We ran r²SCAN on rhenium incorporated on the zirconium sublattice (Re_Zr) in ordered Hf₀.₅Zr₀.₅O₂ (P2₁) (alloy with an ordered atomic arrangement) and found that its r_min(Re–O), charge state q = -1 is 2.04 Å, its off-center distance of the Re dopant, charge state -1 is 0.43 Å, its r_min(Re–O), charge state q = -2 is 2.08 Å, its off-center distance of the Re dopant, charge state -2 is 0.57 Å, its r_min(Re–O), charge state q = -3 is 2.08 Å and its off-center distance of the Re dopant, charge state -3 is 0.71 Å.
We ran DD-RSH-CAM on rhenium incorporated on the copper sublattice (Re_Cu) in cuprite (Cu₂O) (remark: this charge state isn't settled) and found that its r_min(Re–O), charge state q = +1 is 2.00 Å, its off-center distance of the Re dopant, charge state +1 is 0.00 Å, its r_min(Re–O), charge state q = 0 is 2.01 Å and its off-center distance of the Re dopant, charge state 0 is 0.00 Å.
We ran HSE06 on Re on Li's site in ferroelectric LiNbO3 (R3c) and found that its r_min(Re–O), charge state q = +6 is 1.78 Å, its off-center distance of the Re dopant, charge state +6 is 0.14 Å, its r_min(Re–O), charge state q = +5 is 1.76 Å, its off-center distance of the Re dopant, charge state +5 is 0.16 Å, its r_min(Re–O), charge state q = +4 is 1.86 Å and its off-center distance of the Re dopant, charge state +4 is 0.18 Å.
When rhenium incorporated on the aluminum sublattice (Re_Al) in normal spinel MgAl₂O₄ is calculated with r²SCAN, the r_min(Re–O), charge state q = -1 is 2.15 Å, the off-center distance of the Re dopant, charge state -1 is 0.02 Å, the r_min(Re–O), charge state q = -2 is 2.21 Å and the off-center distance of the Re dopant, charge state -2 is 0.22 Å.